We ran r2SCAN meta-GGA on Fe7As17(11-1) [C2/m, monoclinic] and found that its surface formation energy is 0.85 J m-2.